SnSiO3 [P2/c, monoclinic] was studied in r2SCAN, where its elastic shear modulus equals 33.6 GPa, its Young modulus equals 80.6 GPa, its negative ratio of transverse to axial strain equals 0.20, its theoretical density equals 4.35 g/cm³, its bulk modulus −V(∂P/∂V) equals 43.0 GPa and its universal anisotropy equals 0.42.
Within r2SCAN, Zn4CuIr3 [I4/mmm, tetragonal] is found to have an elastic shear modulus of 75.9 GPa, a Young modulus of 203 GPa, a negative ratio of transverse to axial strain of 0.33, a theoretical density of 14.1 g/cm³, a bulk modulus −V(∂P/∂V) of 203 GPa and a universal anisotropy of 1.6.
Within r²SCAN+U, MnNiLu2O6 [P2_1/c, monoclinic] is found to have an elastic shear modulus of 95.6 GPa, a Young modulus of 248 GPa, a negative ratio of transverse to axial strain of 0.30, a theoretical density of 8.83 g/cm³, a bulk modulus −V(∂P/∂V) of 200 GPa and a universal anisotropy of 0.13.
Within r²SCAN+rVV10, Sc3Te4 [R3m, rhombohedral] is found to have an elastic shear modulus of 18.0 GPa, a Young modulus of 45.9 GPa, a negative ratio of transverse to axial strain of 0.28, a theoretical density of 5.33 g/cm³, a bulk modulus −V(∂P/∂V) of 33.2 GPa and a universal anisotropy of 1.4.
Pt4NiLa [P6/mmm, hexagonal] was studied in r2SCAN, where its elastic shear modulus equals 76.3 GPa, its Young modulus equals 201 GPa, its negative ratio of transverse to axial strain equals 0.32, its theoretical density equals 15.2 g/cm³, its bulk modulus −V(∂P/∂V) equals 185 GPa and its universal anisotropy equals 0.04.
V4KO10 [Cmcm, orthorhombic] was studied in r²SCAN+U, where its elastic shear modulus equals 32.2 GPa, its Young modulus equals 83.7 GPa, its negative ratio of transverse to axial strain equals 0.30, its theoretical density equals 3.36 g/cm³, its bulk modulus −V(∂P/∂V) equals 51.4 GPa and its universal anisotropy equals 2.9.
Within r2SCAN, Ga3Rh9Y3Si2 [P-62m, hexagonal] is found to have an elastic shear modulus of 62.1 GPa, a Young modulus of 166 GPa, a negative ratio of transverse to axial strain of 0.34, a theoretical density of 9.07 g/cm³, a bulk modulus −V(∂P/∂V) of 170 GPa and a universal anisotropy of 0.65.
Within r2SCAN, Ga2RhMgSc4 [R-3m, rhombohedral] is found to have an elastic shear modulus of 40.9 GPa, a Young modulus of 106 GPa, a negative ratio of transverse to axial strain of 0.29, a theoretical density of 4.89 g/cm³, a bulk modulus −V(∂P/∂V) of 84.9 GPa and a universal anisotropy of 0.80.